First-principles data

HSE06 on r2SCAN geometries gives a Ga atom (bonded to 4 O; 3.49 Å from the defect) at an O vacancy (charge +2; the missing O was bonded to 1 In, 1 Ga and 1 Zn; nearest metals Zn at 2.1 Å, Ga at 2.7 Å, In at 2.9 Å, Zn at 3.4 Å and Ga at 3.5 Å) in amorphous indium gallium zinc oxide with an atomic ratio of In:Ga:Zn = 1:2:1 (remark: such values missed their lab check; a learned potential made the glass; includes a lasting rearrangement of the glass) a quadrupole coupling C_Q of ⁷¹Ga of 10.2 MHz.